interstitial O in amorphous InGaZnO4 of low density (5.24 g/cm³), at a site where it rests at charge 0 as a peroxide ion, with O bonded to Ga at 1.86 Å, In at 2.18 Å, and O bonded to Zn at 2.02 Å, In at 2.18 Å by HISS (remark: a learned potential made the glass; not checked against measurements, and a related check on crystals missed; a single hole may be bound too weakly; one site in one model) → acceptor level (0/-1) below E$_{c}$ 0.87 eV, double acceptor level (-1/-2) below E$_{c}$ 1.60 eV, acceptor level (0/-1) above E$_{v}$ 2.49 eV, double acceptor level (-1/-2) above E$_{v}$ 1.75 eV